Computed values

LiCa2Mn2P3 (space group #194)
functional: DFT-r2SCAN
cell volume per atom: 19.5 Å^3/atom

Ca2Gd2O5 (space group #12)
functional: DFT-r2SCAN
cell volume per atom: 15.7 Å^3/atom

HoMnPS (space group #62)
functional: r2SCAN+rVV10
cell volume per atom: 21.6 Å^3/atom

CdBr2Cl3 (space group P-1)
functional: r2SCAN+rVV10
cell volume per atom: 28.4 Å^3/atom